Computed values

According to PBEsol, In2Ga5As7 in I-4m2 has an energy of formation of -0.3 eV/atom.

At the r²SCAN level, IrBa₂H₅ in I4mm shows a calculated smallest direct gap of 0.455 eV.

At the PBEsol level, CdSnO₃ (cadmium metastannate) in R3c shows an energy of formation of -1.5 eV/atom.

At the r²SCAN level, InCa₃O in Pm-3m shows a volume of 23 Å³/atom.